Computed values

With r²SCAN, we obtain for V2Te2O9 (space group P21/c) an electron effective mass along the a axis of 1.3 m0 and a b-axis electron effective mass of 5.8 m0.